crystal & space group & case & measured & functional & remark & result \\
\hline
Ca3Ga4 & Immm & (101) surface, ending in Ca over Ga & - & r2SCAN meta-GGA & - & work function 2.89 eV \\
triclinic ordered Ga$_{1.5}$Al$_{0.5}$O$_3$ & No. 2 & vacant O site (VO), 2i position, fractional coordinates 0.23, 0.33, 0.39 & - & DD-RSH-CAM & further charges may be stable & transition level above valence band (+2/0) 4.18 eV; transition level below conduction band (+2/0) 2.11 eV \\
triclinic RuCuF$_6$ (10$\bar{1}$) & No. 2 & terminated by half a layer of F, with 2 F and CuRu beneath & - & r2SCAN meta-GGA & - & surface energy 0.32 J/m² \\
cubic ordered In$_{0.875}$Al$_{0.125}$P & No. 216 & P antisite on the In site (PIn), on the 4a site, fractional coordinates 0, 0, 0 & - & HSE06 hybrid DFT & further charges may be stable & transition level above valence band (+2/+1) 1.11 eV; transition level below conduction band (+2/+1) 0.59 eV; transition level above valence band (+1/0) 1.31 eV; transition level below conduction band (+1/0) 0.39 eV \\
chalcopyrite AlAgS$_2$ & - & self-trapped electron polaron & - & r2SCAN meta-GGA & no self-trapped carrier was found & trapping energy 0.00 eV \\
trigonal InNa$_3$Cl$_6$ (10$\bar{1}$0) & No. 163 & terminated by half a layer of Na, with 2 Cl beneath, from the bulk band edges & - & HSE06 hybrid DFT & - & ionization potential 8.01 eV \\
ScIn(AsO4)2(101) surface & I-4m2 & outermost layer Sc, subsurface 2 O, from the bulk band edges & - & HSE06 hybrid DFT & - & ionization potential 7.90 eV \\
ZnP4O11 & P-1 & (010) surface, ending in half a plane of O over O, half a plane of O and P2O2 & - & r2SCAN meta-GGA & - & outer atoms move out from slab middle (O) -0.38 Å \\
monoclinic PdSe$_2$O$_5$ (100) & No. 15 & Se-terminated, with 2 O beneath & - & r2SCAN+rVV10 & - & tensile surface stress averaged over directions -0.1 N/m \\
manganosite (MnO) & - & - & density = 5.37 g/cm³ (cubic, 298 K) & r2SCAN+U & - & energy above hull 0.0 meV/atom; density 5.38 g/cm³ \\
orthorhombic Zn$_4$La (110) & No. 63 & Zn-terminated, with La beneath & - & r2SCAN meta-GGA & - & tensile surface stress averaged over directions 0.6 N/m \\
hexagonal La$_{10}$Si$_8$O$_3$ & No. 191 & dilute Y impurity & - & r2SCAN meta-GGA & it replaces La; with a chemical potential of -0.99 eV for the replaced atom & heat of solution from its element -1.64 eV \\